At the r2SCAN level, YTa3N6 (space group Ia-3) shows an area-weighted mean surface energy from the Wulff construction of 1.126 J m⁻², a dominant facet family's share of the equilibrium crystal shape (ECS) area of 100 %, a Wulff shape flatness of 1, a Wulff shape elongation of 1, a degree of sphericity of the equilibrium crystal habit of 0.85 and a formation energy at a particle size of 5 nm of -1.269 eV/atom.
According to r2SCAN, LiCo2Ga (space group Fm-3m) (no spin) has a V/N of 10.9 Å³/atom.